At the TM level, MgTl<sub>2</sub>SiTe<sub>4</sub> (100) [I-42m] (film 4.2 angstroms in thickness) (remark: doubtful: it includes the strain energy of another functional's geometry) shows a specific surface energy of 0.30 J m-2. According to MACE-MPA-0 (machine-learned potential), RuNi<sub>2</sub>Cu (110) [P4/mmm] (film 5.4 angstroms in thickness) has a specific surface energy of 2.14 J m-2. According to r²SCAN, VIrGa (10-10) [P-62m] (film 12.4 angstroms in thickness) (remark: doubtful: the cells may be in different spin or electronic states, so their differences needn't come from the stated change) has a specific surface energy of 2.51 J m-2. According to rev-vdW-DF2, the (110) surface of TaMo10 [C2/m] (12.4 Å film) (remark: doubtful: it includes the strain energy of another functional's geometry) has a specific surface energy of 3.44 J m-2. At the optPBE-vdW level, LiScF<sub>4</sub> (001) [I4<sub>1</sub>/a] (film 12.5 angstroms in thickness) (remark: doubtful: it includes the strain energy of another functional's geometry) shows a specific surface energy of 0.50 J m-2. According to PET-OMat-S (machine-learned potential), Cs<sub>2</sub>TaBr<sub>6</sub> (0001) [P-3m1] (film 18.8 angstroms in thickness) has a specific surface energy of 0.01 J m-2. At the PBEsol level, CaRhSi (100) [P4/nmm] (film 4.1 angstroms in thickness) shows a specific surface energy of 1.33 J m-2. At the PBEsol level, orthorhombic BiFeO<sub>3</sub> (001) (film 5.4 angstroms in thickness) (remark: not the ground state) shows a specific surface energy of 0.50 J m-2. At the BEEF-vdW level, SrMg<sub>2</sub>InSn (100) [I4mm] (film 7.0 angstroms in thickness) (remark: doubtful: it includes the strain energy of another functional's geometry) shows a specific surface energy of 0.79 J m-2. At the PBEsol level, ZrPdAg (110) [I4mm] (film 9.8 angstroms in thickness) shows a specific surface energy of 1.56 J m-2. At the r²SCAN level, the (110) surface of V3Ru [Fm-3m] (6.3 Å film) shows a specific surface energy of 3.08 J m-2. At the r²SCAN level, Hf<sub>2</sub>ZrCoCu<sub>2</sub>Al<sub>3</sub> (010) [Amm2] (film 16.7 angstroms in thickness) shows a specific surface energy of 2.15 J m-2. According to r²SCAN, Ta<sub>2</sub>VFe (110) [Fm-3m] (film 6.5 angstroms in thickness) has a specific surface energy of 2.87 J m-2. According to SevenNet-0 (machine-learned potential), Ba<sub>2</sub>Y<sub>2</sub>Ge<sub>2</sub>O (100) [I4/mmm] (film 9.3 angstroms in thickness) has a specific surface energy of 0.58 J m-2. According to r²SCAN, the (100) facet of Rb2AgNbSe4 [Fddd] (4.5 Å thin film) (remark: doubtful: it includes the strain energy of another functional's geometry) has a specific surface energy of 0.93 J m-2. According to HSE06, the (010) surface of KHO [P21/c] (3.9 Å film) has a specific surface energy of 0.17 J m-2.